triclinic H₃CdSI₃ [P1], 2D sheet, 1L by DFT (LDA) -> theoretical direct band gap 2.732 eV
trigonal barium iridium gallium oxide BaIrGaO₆ [P312], (11-20) surface plane, t_film = 7.8 Å by DFT-r2SCAN (remark: doubtful: the gap is so narrow that the bands may be crossed or inverted) -> theoretical direct band gap 0.155 eV
tetragonal Cd₅OS₄ [I-4m2], (100) surface plane, t_film = 6.1 Å by DFT-HSE06 (remark: doubtful: the cells may differ in a second way, such as a distortion that only some of them made, so their differences needn't come from the stated change) -> theoretical direct band gap 1.960 eV
Sr5N2S2 [C2/m] by DFT-HSE06 -> theoretical direct band gap 1.800 eV
monoclinic FeSbSe [P2₁/c] by HISS -> theoretical direct band gap 1.420 eV
monoclinic lead dioxide [C2/m], (100) surface plane, t_film = 7.8 Å by TM -> theoretical direct band gap 0.849 eV
RbAgHgTe2 [C2/m], (100) surface, 6.9 Å film by mBEEF -> theoretical direct band gap 0.929 eV
trigonal lutetium silver telluride LuAgTe₂ [P-3m1], (11-20) surface plane, t_film = 10.6 Å by r2SCAN+SOC -> theoretical direct band gap 1.178 eV
GeBiSbTe4 [C2/m], sheet, 2 layers by HSE06@PBE -> theoretical direct band gap 0.908 eV [observed: bulk GeBiSbTe4 (trigonal, R-3m): band gap = 0.2 eV]
alpha-Ga2O3 [R-3c], (11-20) surface, 7.5 Å film by DFT-HSE06 -> theoretical direct band gap 3.352 eV [observed: bulk Ga2O3 (α (corundum), R-3c): smallest direct gap = 5.3 eV]
orthorhombic barium hafnium selenide BaHfSe₃ [Cmcm] by HISS+SOC -> theoretical direct band gap 1.387 eV, hole effective mass mh* harmonically averaged over directions 0.678 m₀
trigonal CsTiO₆I [P312] by DFT-r2SCAN -> theoretical direct band gap 2.527 eV
orthorhombic cesium thallium antimonide Cs₂TlSb [Imm2], (010) surface plane, t_film = 9.4 Å by DFT-HSE06 -> theoretical direct band gap 0.623 eV
monoclinic tungsten molybdenum sulfide WMo₂S₆ [Cm] by r2SCAN+D3(BJ)+SOC -> theoretical direct band gap 0.982 eV
monoclinic Cu₂HgSiS₃Se [Cm], (010) surface plane, t_film = 15.5 Å by WC -> theoretical direct band gap 0.717 eV
Ba2GeNAs [P21/m], (010) surface, 8.4 Å film by HSE12 -> theoretical direct band gap 1.075 eV